fluorite-type SiO2 was studied in vdW-DF, where its ΔE relative to P3221 equals 1195 meV atom⁻¹.